(10-14) NaScTe2 surface (R-3m, no. 166), slab: large
functional: the study of adsorption in HSE06 (starting from r2SCAN+rVV10's structures)
CO adsorption energy (HSE06): -0.57 eV

(0001) NaZr3O2N2 surface (R-3m, no. 166)
functional: the study of adsorption in HSE06 (starting from r2SCAN's structures)
CO adsorption energy (HSE06): -0.27 eV

Na3CuNb4O12 (P-1), (001) surface
functional: the study of adsorption in HSE06 (starting from r2SCAN's structures)
CO adsorption energy (HSE06): -0.92 eV
H2O adsorption energy (HSE06): -0.45 eV
CO adsorption energy minus H2O adsorption energy with the HSE06 hybrid functional: -0.47 eV

(110) LiCuZnGeS4 surface (I-4, no. 82)
functional: the study of adsorption in HSE06 (starting from r2SCAN's structures)
CO adsorption energy (HSE06): -0.64 eV

(01-11) Pt2Al3 surface (P-3m1, no. 164)
functional: the study of adsorption in HSE06 (starting from r2SCAN's structures)
CO adsorption energy (HSE06): -0.88 eV

(101) Cs2NbI4F2 surface (I4/mmm, no. 139)
functional: the study of adsorption in HSE06 (starting from r2SCAN+rVV10's structures)
CO adsorption energy (HSE06): -0.08 eV

chalcopyrite BeSiAs2 (I-42d), (110) surface, slab: large
functional: the study of adsorption in HSE06 (starting from r2SCAN's structures)
CO adsorption energy (HSE06): -0.71 eV

AgInHfS4 (P2/m), (001) surface
functional: the study of adsorption in HSE06 (starting from r2SCAN+rVV10's structures)
CO adsorption energy (HSE06): -0.65 eV